Sc2InGaN4 in R3m, Cd substituting for In, 1 in 4
functional: r²SCAN
a-axis lattice constant: 3.175 Å
c: 30.88 Å
average of the 6 shortest interatomic distances from the doping site: 2.365 Å
relative change in mean atomic volume: 0.402 %

CuIrMg4 in I422, no. 97, Mg-site Pb, sublattice concentration 1/32
functional: r²SCAN
a-axis lattice constant: 6.361 Å
c: 5.358 Å
average of the 15 shortest interatomic distances from the doping site: 3.178 Å
relative change in mean atomic volume: 0.527 %